At the TASK on r²SCAN geometries level, rutile GeO₂ (P42/mnm) with Mo at 2.08% of the Ge positions and a dopant density of 7.5 × 10²⁰ /cm³ (periodic charge-neutral doping, pristine r2SCAN lattice constants, SOC not included) (remark: not checked against measurements; other states lie between the host-like edges) shows a calculated change in the gap between the host-like VBM and CBM on doping of 0.106 eV.